Simulation summary

formula	case	method	remark	E$_{ad}$ (negative = bound) [eV]
MoCp2Cl2 adsorbed on Mo(110) precovered with 6.8 Cl per nm²	1.75 nm² cell	optB88-vdW//rev-vdW-DF2	the same calculation in rev-vdW-DF2 missed its lab check on clean surfaces; an adsorbed state may be short-lived	-1.64